{"compound": "amorphous 73.4SnO₂·13.9Ga₂O₃·12.7Al₂O₃", "method": "r2SCAN+rVV10", "remark": "a learned potential made the glass; this method failed its lab check; its conductivities tend to be low", "Allen–Feldman thermal conductivity κ_AF at room temperature [W m⁻¹ K⁻¹]": 0.848, "thermal diffusivity at room temperature [mm²/s]": 0.339}
{"compound": "amorphous 37.1Al₂O₃·48.5SiO₂·14.4P₂O₅", "method": "r2SCAN+rVV10", "remark": "a learned potential made the glass; this method failed its lab check; its conductivities tend to be low", "Allen–Feldman thermal conductivity κ_AF at room temperature [W m⁻¹ K⁻¹]": 0.959, "thermal diffusivity at room temperature [mm²/s]": 0.501}
{"compound": "amorphous As₁₈Se₈₂", "method": "r2SCAN+rVV10", "remark": "a learned potential made the glass; this method failed its lab check; its conductivities tend to be low", "Allen–Feldman thermal conductivity κ_AF at room temperature [W m⁻¹ K⁻¹]": 0.141, "thermal diffusivity at room temperature [mm²/s]": 0.109}
{"compound": "amorphous As₁₀Sb₂₁Se₆₉", "method": "r2SCAN+rVV10", "remark": "a learned potential made the glass; this method failed its lab check; its conductivities tend to be low", "Allen–Feldman thermal conductivity κ_AF at room temperature [W m⁻¹ K⁻¹]": 0.156, "thermal diffusivity at room temperature [mm²/s]": 0.117}
{"compound": "amorphous 93SiO₂·7SrO", "method": "r2SCAN+rVV10", "remark": "a learned potential made the glass; the cells have voids; this method failed its lab check; its conductivities tend to be low", "Allen–Feldman thermal conductivity κ_AF at room temperature [W m⁻¹ K⁻¹]": 0.859, "thermal diffusivity at room temperature [mm²/s]": 0.521}
{"compound": "amorphous 40.3Al₂O₃·56.1ZrO₂·3.6Ta₂O₅", "method": "r2SCAN+rVV10", "remark": "a learned potential made the glass; this method failed its lab check; its conductivities tend to be low", "Allen–Feldman thermal conductivity κ_AF at room temperature [W m⁻¹ K⁻¹]": 1.10, "thermal diffusivity at room temperature [mm²/s]": 0.440}
{"compound": "amorphous Ga₂₀Ge₁₈Se₁₂S₅₀", "method": "r2SCAN+rVV10", "remark": "a learned potential made the glass; this method failed its lab check; its conductivities tend to be low", "Allen–Feldman thermal conductivity κ_AF at room temperature [W m⁻¹ K⁻¹]": 0.238, "thermal diffusivity at room temperature [mm²/s]": 0.162}
{"compound": "amorphous Hf₀.₅₃La₀.₃₈Zr₀.₀₉O₀.₉₈₂N₀.₅₅₂", "method": "r2SCAN+rVV10", "remark": "a learned potential made the glass; this method failed its lab check; its conductivities tend to be low", "Allen–Feldman thermal conductivity κ_AF at room temperature [W m⁻¹ K⁻¹]": 0.729, "thermal diffusivity at room temperature [mm²/s]": 0.329}
{"compound": "amorphous Ti63Nb30Ta7 oxide", "method": "r2SCAN+rVV10", "remark": "a learned potential made the glass; this method failed its lab check; its conductivities tend to be low", "Allen–Feldman thermal conductivity κ_AF at room temperature [W m⁻¹ K⁻¹]": 1.04, "thermal diffusivity at room temperature [mm²/s]": 0.412}
{"compound": "amorphous Si₉₂N₈ (mass density 2.439 g cm⁻³)", "method": "r2SCAN+rVV10", "remark": "a learned potential made the glass; this method failed its lab check; its conductivities tend to be low", "Allen–Feldman thermal conductivity κ_AF at room temperature [W m⁻¹ K⁻¹]": 0.797, "thermal diffusivity at room temperature [mm²/s]": 0.454}
{"compound": "amorphous 74.7SnO₂·9.9In₂O₃·8.8WO₃·6.6ZnO", "method": "r2SCAN+rVV10", "remark": "a learned potential made the glass; this method failed its lab check; its conductivities tend to be low", "Allen–Feldman thermal conductivity κ_AF at room temperature [W m⁻¹ K⁻¹]": 0.770, "thermal diffusivity at room temperature [mm²/s]": 0.316}
{"compound": "amorphous Hf90Nb10 oxide", "method": "r2SCAN+rVV10", "remark": "a learned potential made the glass; this method failed its lab check; its conductivities tend to be low", "Allen–Feldman thermal conductivity κ_AF at room temperature [W m⁻¹ K⁻¹]": 0.879, "thermal diffusivity at room temperature [mm²/s]": 0.339}
{"compound": "amorphous 75SiO₂·16.2La₂O₃·8.8Al₂O₃", "method": "r2SCAN+rVV10", "remark": "a learned potential made the glass; this method failed its lab check; its conductivities tend to be low", "Allen–Feldman thermal conductivity κ_AF at room temperature [W m⁻¹ K⁻¹]": 0.714, "thermal diffusivity at room temperature [mm²/s]": 0.369}
{"compound": "amorphous Sb28Ge10Se42S20", "method": "r2SCAN+rVV10", "remark": "a learned potential made the glass; this method failed its lab check; its conductivities tend to be low", "Allen–Feldman thermal conductivity κ_AF at room temperature [W m⁻¹ K⁻¹]": 0.159, "thermal diffusivity at room temperature [mm²/s]": 0.121}
{"compound": "amorphous 68.7SnO₂·12In₂O₃·8.4Ga₂O₃·10.8ZnO", "method": "r2SCAN+rVV10", "remark": "a learned potential made the glass; this method failed its lab check; its conductivities tend to be low", "Allen–Feldman thermal conductivity κ_AF at room temperature [W m⁻¹ K⁻¹]": 0.834, "thermal diffusivity at room temperature [mm²/s]": 0.329}
{"compound": "amorphous 82SiO₂·12.4Al₂O₃·5.6CaO", "method": "r2SCAN+rVV10", "remark": "a learned potential made the glass; this method failed its lab check; its conductivities tend to be low", "Allen–Feldman thermal conductivity κ_AF at room temperature [W m⁻¹ K⁻¹]": 0.920, "thermal diffusivity at room temperature [mm²/s]": 0.511}
{"compound": "amorphous Ge36Sb16Te31Se17", "method": "r2SCAN+rVV10", "remark": "a learned potential made the glass; this method failed its lab check; its conductivities tend to be low", "Allen–Feldman thermal conductivity κ_AF at room temperature [W m⁻¹ K⁻¹]": 0.168, "thermal diffusivity at room temperature [mm²/s]": 0.127}
{"compound": "amorphous 82.4HfO₂·13.5Al₂O₃·4.1Ta₂O₅", "method": "r2SCAN+rVV10", "remark": "a learned potential made the glass; this method failed its lab check; its conductivities tend to be low", "Allen–Feldman thermal conductivity κ_AF at room temperature [W m⁻¹ K⁻¹]": 0.817, "thermal diffusivity at room temperature [mm²/s]": 0.329}
{"compound": "amorphous Ga64In36 oxide", "method": "r2SCAN+rVV10", "remark": "a learned potential made the glass; this method failed its lab check; its conductivities tend to be low", "Allen–Feldman thermal conductivity κ_AF at room temperature [W m⁻¹ K⁻¹]": 0.814, "thermal diffusivity at room temperature [mm²/s]": 0.322}
{"compound": "amorphous Ga₁₃Se₈₇", "method": "r2SCAN+rVV10", "remark": "a learned potential made the glass; this method failed its lab check; its conductivities tend to be low", "Allen–Feldman thermal conductivity κ_AF at room temperature [W m⁻¹ K⁻¹]": 0.146, "thermal diffusivity at room temperature [mm²/s]": 0.109}
{"compound": "amorphous 57Ta₂O₅·43La₂O₃", "method": "r2SCAN+rVV10", "remark": "a learned potential made the glass; this method failed its lab check; its conductivities tend to be low", "Allen–Feldman thermal conductivity κ_AF at room temperature [W m⁻¹ K⁻¹]": 0.665, "thermal diffusivity at room temperature [mm²/s]": 0.304}
{"compound": "amorphous Si₀.₈₂Al₀.₁₈O₀.₄₅₆N₀.₉₆₉", "method": "r2SCAN+rVV10", "remark": "a learned potential made the glass; this method failed its lab check; its conductivities tend to be low", "Allen–Feldman thermal conductivity κ_AF at room temperature [W m⁻¹ K⁻¹]": 1.30, "thermal diffusivity at room temperature [mm²/s]": 0.622}
{"compound": "amorphous Al57Si23K20 oxide", "method": "r2SCAN+rVV10", "remark": "a learned potential made the glass; the cells have voids; this method failed its lab check; its conductivities tend to be low", "Allen–Feldman thermal conductivity κ_AF at room temperature [W m⁻¹ K⁻¹]": 0.838, "thermal diffusivity at room temperature [mm²/s]": 0.440}
{"compound": "amorphous 90.7TiO₂·9.3Ta₂O₅", "method": "r2SCAN+rVV10", "remark": "a learned potential made the glass; this method failed its lab check; its conductivities tend to be low", "Allen–Feldman thermal conductivity κ_AF at room temperature [W m⁻¹ K⁻¹]": 1.07, "thermal diffusivity at room temperature [mm²/s]": 0.411}